formula & case & theory & remark & result \\
\hline
gaseous AlMe(dmae)⁻ & anion of: (2-dimethylaminoethoxo)(methyl)aluminium & ωB97M-V//ωB97X-D3(BJ) & - & 2S+1 (ground state) 1 \\
interstitial H in non-crystalline In-Zn oxide of metal ratio In:Zn = 5:1 & in charge state -1, with hydrogen bound to three indium atoms (1.87, 1.94, 2.33 Å) and 2.37 Å from the nearest oxygen & r2SCAN & a learned potential made the glass; this method's wavenumbers just missed their lab check & highest harmonic vibrational frequency of H 1387 cm-1; Bader net charge on hydrogen -0.43 e \\
polar o-ZrO2 with 12.5% of the cations replaced by Gd and 3.12% of the O sites left vacant as compensation & coherently strained (111) film, +2% biaxial, disorder represented by one Zr28Gd4O62 quasirandom cell, single ferroelectric domain, 1-axis long, 3-axis parallel to the fluorite-referenced polarization & r2SCAN+rVV10 & the polar phase is strongly distorted; a more distorted form of the stress-free polar phase is lower; functionals disagree widely & clamped-ion contribution to the piezoelectric constant e33 0.49 C m⁻²; relaxed-ion minus clamped-ion piezoelectric constant e33 -0.82 C m⁻² \\
a-Al2O3 functionalized with OH at 7.2 groups/nm² & O atom (bonded to C, and to Al of the surface) of intact adsorbed tBuCOOH, areal coverage of 0.90 per square nanometer & r2SCAN ΔSCF on r2SCAN+rVV10 geometries & not checked against measurements; one small patch, and a learned potential made the glass; the surface is metastable, as it has a lower form & core-level O 1s binding-energy shift (relative to O bonded to C in gaseous tBuCOOH) 0.47 eV; initial-state part of the O 1s shift (relative to O bonded to C in gaseous tBuCOOH) 1.54 eV; final-state (screening) part of the O 1s shift (relative to O bonded to C in gaseous tBuCOOH) -1.07 eV \\